Calculated properties

monoclinic hafnium oxide, Cu_i, charge 0, spin 1/2, about C1 symmetry, nucleus: Hf with 7 O at 2.04 to 2.29 Å, 4.29 Å from the atom with the most spin by DD-PBE0 on HSE06 geometries (remark: this charge is never the stable one) => net spin on the atom (in its Voronoi cell) 0.019 electrons
diamond cubic Si (Fd-3m), interstitial Y, charge +1, spin 1, about C3v symmetry, nucleus: Si with 4 Si at 2.35 to 2.36 Å, 5.97 Å from the atom with the most spin, mean of 6 alike by HSE06 (remark: the ground state is unsure) => net spin on the atom (in its Voronoi cell) 0.006 electrons, net s spin on the atom (in its PAW sphere) 0.001 electrons, net p spin on the atom (in its PAW sphere) 0.001 electrons
zinc-blende Si0.5Ge0.5 (F-43m, No. 216), H_i-P_Si, an ordered alloy, charge +1, spin 1/2, about C3v symmetry, nucleus: Si with 4 Ge at 2.38 to 2.40 Å, 6.57 Å from the atom with the most spin, mean of 3 alike by r²SCAN on HSE06 geometries (remark: this charge is never the stable one) => net spin on the atom (in its Voronoi cell) 0.008 electrons
4H-SiC (P63mc), vacancy of C next to a vacancy of C, 4H polytype, charge -1, spin 1/2, on the quasi-cubic site of C and the quasi-cubic site of C, about C1 symmetry, nucleus: Si with 3 C at 1.88 to 1.89 Å, with the most spin by PBEsol on HSE06 geometries => net spin on the atom (in its Voronoi cell) 0.305 electrons
α-quartz silica (P3221, No. 154), Mg_Si-C_Si, charge -1, spin 1/2, about C1 symmetry, nucleus: Si with 4 O at 1.60 to 1.66 Å, 1.66 Å from the atom with the most spin by PBEsol on HSE06 geometries => net spin on the atom (in its Voronoi cell) -0.004 electrons
β-Si3N4 (P63/m), Si on N's site next to interstitial O, charge 0, spin 1/2, on the N site with 3 Si at a mean 1.74 Å, about C1 symmetry, nucleus: Si with 4 N at 1.72 to 1.82 Å, 3.0 Å from the atom with the most spin by r²SCAN on HSE06 geometries (remark: this charge is never the stable one) => net spin on the atom (in its Voronoi cell) 0.008 electrons
m-zirconia, V_O-V_O, charge -1, spin 1/2, on the O site with 4 Zr at a mean 2.21 Å and the O site with 4 Zr at a mean 2.21 Å, about Ci symmetry, nucleus: Zr with 7 O at 2.03 to 2.29 Å, 3.93 Å from the atom with the most spin, mean of 2 alike by HSE06 => net spin on the atom (in its Voronoi cell) 0.002 electrons, net d spin on the atom (in its PAW sphere) 0.001 electrons